DFT results

- IGZO (P2/m), Ga self-interstitial, ordered cation arrangement, net magnetization 0 μB (q = +3), 1 μB (q = +2), local-minimum rather than ground-state structure for q = +3: r2SCAN (remark: the same atoms are lower as another defect; one charge is never the lowest (negative U); such energies were too low in their lab check) optical ionization energy (vertical) for electron detrapping from charge +2 1.05 eV, classical (Franck-Condon) emission energy for radiative hole capture at charge +2 0.74 eV
- monoclinic hafnium oxide (P21/c), C in an interstitial position, M_tot = 0 μ_B at q = 0, M_tot = 1 μ_B at q = -1, metastable state at q = -1: r2SCAN (remark: a lower electronic state was found; one charge is never the lowest (negative U); such energies were too low in their lab check) optical ionization energy (vertical) for electron detrapping from charge -1 2.81 eV